First-principles data

Compound  Space group  Case  Theory  net magnetization [μB/atom]
Ag2CuNi5Ru4  Cm  Cm order with 44% unlike pairs  DFT-r2SCAN  0.93
FeNZr2  P63/mmc  -  HSE12s  0.33
ScCo2  Fd-3m  -  PBEsol+SOC  0.43
CoCr2Se4  C2/m  -  DFT-PBEsol  0.99
Co2Fe4Ni3Pt  Amm2  at 12 GPa  vdW-DF2  1.47
FeHf2Ni9  P4/mmm  -  r²SCAN+rVV10  0.45
EuLi4P3  P4/mmm  -  PBEsol+SOC  0.81
Ni4Pd3Pt  I4/mmm  -3% biaxial strain in the (001) plane  TM  0.53